DFT (r2SCAN) predicts that the Na₃LiW₂Mo₄Se₈ (0 1 0) surface in P1̄ has an ionization energy of 3.4 eV.